Simulation summary

Formula  Case  Theory  Remark  Se 3d5/2 CLS relative to Se coordinated to 2 H in an isolated H<sub>2</sub>Se molecule [eV]  Initial-state Se 3d5/2 chemical shift referenced to Se bonded to 2 H atoms in the free H<sub>2</sub>Se molecule [eV]  Electronic relaxation part of the selenium 3d5/2 XPS shift, referenced to Se attached to 2 H in H<sub>2</sub>Se vapour [eV]
p(2×2) asymmetric-dimer reconstruction of clean Ge(100)  Se atom (in HSe; bonded to H, and to Ge of the surface) of reacted H2Se (split into HSe (on Ge) and H (on Ge)), adsorbate coverage of 0.78 per nm²  r2SCAN ΔSCF on r2SCAN+rVV10 geometries  not checked against measurements; other products may be lower  -3.43  -0.39  -3.04